Within PET-MAD-S 1.6 (machine-learned potential), F3Li2Na (No. 10) (+1% biaxial strain in the (010) plane) is found to have a strain energy of 0.728 meV per atom and a mean in-plane normal stress in the tension-positive convention of 1.222 GPa.

Within PET-OMat-S (machine-learned potential), GaIn7 (No. 65) (+1.5% uniaxial strain along [100]) is found to have a strain energy of -0.204 meV per atom and a uniaxial stress (tension positive) of -0.093 GPa.

Within Stillinger-Weber (force field), Cd4SSe2Te (No. 6) (+1% biaxial strain in the (001) plane) is found to have a strain energy of 1.749 meV per atom and a mean in-plane normal stress in the tension-positive convention of 0.986 GPa.

A two-dimensional structure of platinum diselenide (+1.2% uniaxial strain in its plane, at right angles to a shortest lattice vector) was studied in PET-OMat-S (machine-learned potential), where its strain energy equals 1.037 meV per atom and its σ2D (uniaxial, tensile positive) equals 0.688 N/m.

Within SevenNet-0 (machine-learned potential), GaO4YZn (No. 160) (-0.8% biaxial strain in the (10-10) plane) is found to have a strain energy of 0.992 meV per atom and a mean in-plane normal stress in the tension-positive convention of -1.562 GPa.

TaNbP2 (Imm2) (+2% biaxial strain in the (100) plane) was studied in DFT-PBE, where its strain energy equals 12.34 meV per atom and its mean in-plane normal stress in the tension-positive convention equals 5.991 GPa.

Ba2Cu2PSb (No. 187) (+3% biaxial strain in the (0001) plane, other dimensions held) was studied in PET-OMAD-S (machine-learned potential), where its strain energy equals 18.29 meV per atom and its mean in-plane normal stress in the tension-positive convention equals 3.610 GPa.

Within PBE+D4, BInP2 (No. 115) (+2% biaxial strain in the (001) plane) is found to have a strain energy of 6.929 meV per atom and a mean in-plane normal stress in the tension-positive convention of 3.119 GPa.

AlAsGaSb (No. 160) (+0.8% biaxial strain in the (0001) plane) was studied in MACE-MPA-0 (machine-learned potential), where its strain energy equals 1.274 meV per atom and its mean in-plane normal stress in the tension-positive convention equals 0.955 GPa.

CdO3P (No. 146) (+2.4% uniaxial strain along [0001], other dimensions held) was studied in SevenNet-l3i5 (machine-learned potential), where its strain energy equals 0.773 meV per atom and its uniaxial stress (tension positive) equals 0.554 GPa.

Within SevenNet-0 (machine-learned potential), N-phase sodium niobium oxide (-1.5% uniaxial strain along [0001]) is found to have a strain energy of 1.232 meV per atom and a uniaxial stress (tension positive) of -2.087 GPa.

silicon dioxide (No. 180) (+2.4% biaxial strain in the (0001) plane) was studied in non-SCC DFTB (tight binding), where its strain energy equals 6.443 meV per atom and its mean in-plane normal stress in the tension-positive convention equals 3.313 GPa.

Within MACE-MPA-0 (machine-learned potential), zincblende zinc(II) selenide (+2.4% uniaxial strain along [110]) is found to have a strain energy of 2.906 meV per atom and a uniaxial stress (tension positive) of 1.612 GPa.

Within PET-OMAD-S (machine-learned potential), BrCsF (No. 139) (+0.75% biaxial strain in the (001) plane) is found to have a strain energy of 0.371 meV per atom and a mean in-plane normal stress in the tension-positive convention of 0.252 GPa.

Within PET-OMat-S (machine-learned potential), Mo3Ta3W (No. 160) (-1.5% biaxial strain in the (0001) plane) is found to have a strain energy of 7.384 meV per atom and a mean in-plane normal stress in the tension-positive convention of -4.769 GPa.

Within DFT (LDA), SSeZn2 (No. 156) (+3% biaxial strain in the (0001) plane) is found to have a strain energy of 16.85 meV per atom and a mean in-plane normal stress in the tension-positive convention of 4.247 GPa.

Within DFT (r2SCAN), In2GaAlSe6 (R3) (+3% uniaxial strain along [0001], other dimensions held) is found to have a strain energy of 7.311 meV per atom and a uniaxial stress (tension positive) of 3.305 GPa.

Ge2SiSn (No. 115) (-0.75% biaxial strain in the (100) plane) was studied in SevenNet-l3i5 (machine-learned potential), where its strain energy equals 0.904 meV per atom and its mean in-plane normal stress in the tension-positive convention equals -0.770 GPa.

Within DFT (LDA), Ag2In2SSe3 (No. 5) (-2.25% uniaxial strain along [100]) is found to have a strain energy of 1.435 meV per atom and a uniaxial stress (tension positive) of -0.761 GPa.

rutile titania (+2% uniaxial strain along [001]) was studied in Buckingham (force field), where its strain energy equals 4.497 meV per atom and its uniaxial stress (tension positive) equals 7.118 GPa.

Al2AsCTl (No. 99) (+3% biaxial strain in the (001) plane, other dimensions held) was studied in PET-OMat-S (machine-learned potential), where its strain energy equals 16.84 meV per atom and its mean in-plane normal stress in the tension-positive convention equals 4.019 GPa.

hexagonal WC (P-6m2) (+3% biaxial strain in the (0001) plane, other dimensions held) was studied in PET-OMAD-S (machine-learned potential), where its strain energy equals 45.29 meV per atom and its mean in-plane normal stress in the tension-positive convention equals 22.02 GPa.

Ge3Si3N8 (Pm) (-0.8% biaxial strain in the (001) plane) was studied in DFT (r2SCAN), where its strain energy equals 2.139 meV per atom and its mean in-plane normal stress in the tension-positive convention equals -3.458 GPa.

RuNiGa2 (P4/mmm) (+3% shear strain between [100] and [001]) was studied in PET-OMat-S (machine-learned potential), where its strain energy equals 2.576 meV per atom and its shearing stress (τ) equals 2.072 GPa.